Computed values

GGA-PBEsol predicts that Ba2SnRuO6 (Fm-3m) has an electronic density of states near the Fermi level (within about 0.2 eV) of 0.474 states/eV per atom, a DOS spin polarization near EF of -86.44 % and a largest local magnetic moment (spin contribution) of 1.472 μ_B.

GGA-PBEsol gives Sr2TiMnO6 (P4/mmm) (at 8 GPa) (remark: not the ground state; doubtful) an electronic density of states near the Fermi level (within about 0.2 eV) of 0.074 states/eV per atom and a DOS spin polarization near EF of 98.12 %.

LAK gives ordered W0.5Mo0.5N (P-3m1) (-4.5% [1-100] uniaxial strain) an electronic density of states near the Fermi level (within about 0.2 eV) of 0.444 states/eV per atom and an average Fermi velocity of 7.308 10⁵ m/s.

GGA-PBEsol predicts that MnPtP (F-43m) has an electronic density of states near the Fermi level (within about 0.2 eV) of 0.331 states/eV per atom, an average Fermi velocity of 5.297 10⁵ m/s, a DOS spin polarization near EF of 99.24 %, a VRH shear modulus G of 6.48 GPa, an isotropic Young's modulus in the Voigt–Reuss–Hill (VRH) scheme of 19.17 GPa and an elastic constant C11 of 155.9 GPa.

LDA gives AlTiGeN (P-6m2) (at 1.5 GPa) (remark: doubtful) an electronic density of states near the Fermi level (within about 0.2 eV) of 0.297 states/eV per atom.

PW91 gives BiGaN2 (R-3m) an electronic density of states near the Fermi level (within about 0.2 eV) of 0.075 states/eV per atom.

MS2 predicts that YTaAg3Ga3 (P-4m2) (+1.5% (110) biaxial strain) (remark: doubtful) has an electronic density of states near the Fermi level (within about 0.2 eV) of 0.504 states/eV per atom.

GGA-PBEsol gives ordered W0.5Mo0.5 (R3) (-2.4% (10-10) biaxial strain) an electronic density of states near the Fermi level (within about 0.2 eV) of 0.527 states/eV per atom, an energy difference ΔE with respect to the unstrained lattice of 25.73 meV atom⁻¹ and an avg. in-plane stress (+ = tension) of -10.74 GPa.

r²SCAN gives CoB (Pnma) (at 5 GPa) (remark: doubtful) an electronic density of states near the Fermi level (within about 0.2 eV) of 0.168 states/eV per atom.

GGA-PBEsol predicts that Ag3Cu3Ga2 (P-6m2) has an electronic density of states near the Fermi level (within about 0.2 eV) of 0.301 states/eV per atom.

GGA-PBE gives NbN (P63mc) an electronic density of states near the Fermi level (within about 0.2 eV) of 0.292 states/eV per atom and an average Fermi velocity of 3.255 10⁵ m/s.

LDA predicts that HfTi3NbN5 (R3m) (-0.5% (0001) biaxial strain) has an electronic density of states near the Fermi level (within about 0.2 eV) of 0.393 states/eV per atom.

LDA gives Nb (Im-3m) an electronic density of states near the Fermi level (within about 0.2 eV) of 1.466 states/eV per atom and an average Fermi velocity of 5.789 10⁵ m/s.

revTPSS predicts that Ba2TiRuO6 (Pmm2) has an electronic density of states near the Fermi level (within about 0.2 eV) of 0.341 states/eV per atom, a DOS spin polarization near EF of 18.02 % and a largest local magnetic moment (spin contribution) of 0.502 μ_B.

revTPSS predicts that WGeSi (I4mm) (+3.38% [100]/[001] shear strain) has an electronic density of states near the Fermi level (within about 0.2 eV) of 0.157 states/eV per atom and an average Fermi velocity of 5.035 10⁵ m/s.

vdW-DF2 gives ordered Si0.5Ge0.5 (P3m1) (at the lattice parameters of SiSn) (remark: doubtful) an electronic density of states near the Fermi level (within about 0.2 eV) of 0.122 states/eV per atom.

r²SCAN gives PdCoSi2 (P4/mmm) an electronic density of states near the Fermi level (within about 0.2 eV) of 0.629 states/eV per atom and an average Fermi velocity of 4.406 10⁵ m/s.

GGA-PBEsol gives Fe2Co3Pt (Cmmm) (-1.6% (100) biaxial strain) an electronic density of states near the Fermi level (within about 0.2 eV) of 0.853 states/eV per atom, a DOS spin polarization near EF of -58.38 %, a largest local magnetic moment (spin contribution) of 2.688 μ_B, an energy difference ΔE with respect to the unstrained lattice of 9.236 meV atom⁻¹ and an avg. in-plane stress (+ = tension) of -8.080 GPa.

LDA gives a 2D sheet of Hf3TiSe4Te4 (at the lattice parameters of Hf3ZrSe4Te4) (remark: doubtful) an electronic density of states near the Fermi level (within about 0.2 eV) of 0.245 states/eV per atom.

rev-vdW-DF2 gives VS2 (P63mc) (at the lattice parameters of SnS2) an electronic density of states near the Fermi level (within about 0.2 eV) of 1.223 states/eV per atom, a DOS spin polarization near EF of 89.73 % and a largest local magnetic moment (spin contribution) of 1.267 μ_B.

r2SCAN+rVV10 gives α-SnO (P4/nmm) an electronic density of states near the Fermi level (within about 0.2 eV) of 0.037 states/eV per atom, a VRH shear modulus G of 30.32 GPa, an isotropic Young's modulus in the Voigt–Reuss–Hill (VRH) scheme of 74.46 GPa, an elastic constant C11 of 108.9 GPa, an elastic constant C12 of 94.32 GPa and an elastic constant C13 of 14.60 GPa.

GGA-PBEsol predicts that Si3GeSn2 (Imm2) (-0.8% [001] uniaxial strain) has an electronic density of states near the Fermi level (within about 0.2 eV) of 0.086 states/eV per atom, an energy difference ΔE with respect to the unstrained lattice of 0.366 meV atom⁻¹ and a uniaxial stress (tension positive) of -0.603 GPa.

LDA gives CoAl (R-3m) (+1.5% [11-20] uniaxial strain) an electronic density of states near the Fermi level (within about 0.2 eV) of 0.974 states/eV per atom, an average Fermi velocity of 3.300 10⁵ m/s, a DOS spin polarization near EF of -15.01 % and a largest local magnetic moment (spin contribution) of 0.518 μ_B.

GGA-PBE gives BiNiO2S (P4mm) an electronic density of states near the Fermi level (within about 0.2 eV) of 0.631 states/eV per atom, a DOS spin polarization near EF of 11.92 % and a largest local magnetic moment (spin contribution) of 0.342 μ_B.